At the HSE level, tetragonal Cu<sub>8</sub>Ru (I4/mmm) shows an E<sub>form</sub> of 0.16 eV/atom.

At the PET-OMAD-S (machine-learned potential) level, SnCSi6 (Cm) shows a polycrystalline shear wave velocity of 3.778 km s⁻¹ and an elastic-constant Debye temperature T<sub>D</sub> of 473.3 K.

At the r²SCAN level, orthorhombic TlLi<sub>3</sub>I<sub>4</sub> (Cmmm) shows a V/N of 32.0 Å3/atom.

According to HSE, orthorhombic Pb<sub>2</sub>GeSeTe<sub>2</sub> (Imm2) has an E<sub>form</sub> of -0.33 eV/atom.

At the HSE12 level, cubic SnAu<sub>4</sub>Sc<sub>4</sub>Ge<sub>3</sub> (P-43m) shows a computed band gap of 0.57 eV.

According to r²SCAN, cubic NbRbF<sub>3</sub> (Pm-3m) (on the lattice of RbVF3) (remark: doubtful: the cells may be in different spin or electronic states, so their differences needn't come from the stated change) has a computed band gap of 0.00 eV.

According to r2SCANh, rhombohedral Zn<sub>3</sub>HgSeTe<sub>3</sub> (R3m) has a computed lowest direct bandgap of 0.790 eV.

According to PET-OMat-S (machine-learned potential), AuCd2InSe4 (Cm) (remark: without LO-TO splitting) has an ω<sub>max</sub>(Γ) of 197 cm-1.

At the GGA-PBEsol level, tetragonal RhNbZr<sub>2</sub> (P4/mmm) shows a computed band gap of 0.00 eV.

According to MACE-MPA-0 (machine-learned potential), rhombohedral Ga<sub>3</sub>GdO<sub>6</sub> (R3) has a compression modulus of 156 GPa.

According to r²SCAN, tetragonal Cu<sub>4</sub>Hg (I4/m) (remark: without LO-TO splitting) has an ω<sub>max</sub>(Γ) of 197 cm-1.

At the PBEsol+U level, tetragonal CdCaSi<sub>2</sub>N<sub>4</sub> (I-4) shows an average ε<sub>∞</sub> of 5.584, an isotropically averaged refractive index n(λ → ∞) of 2.363 and a birefringence (n<sub>e</sub> − n<sub>o</sub>) of -0.053.

According to GGA-PBEsol, tetragonal Sn<sub>2</sub>AuCu<sub>2</sub>Ag (I4mm) has a V/N of 17.8 Å3/atom.

According to HSE, LiFeSn2O6 (R3) (remark: not the ground state) has a density ρ of 5.924 g/cm³, a ⟨d<sub>NN</sub>⟩ of 2.010 angstrom, a lattice parameter a of 5.247 angstrom and a unit-cell parameter c of 13.97 angstrom.

At the r²SCAN level, triclinic GaKCs<sub>3</sub>I<sub>5</sub> (P1) shows a compression modulus of 8 GPa.

At the LDA level, tetragonal BiSrLi (P4/nmm) shows a V/N of 27.5 Å3/atom.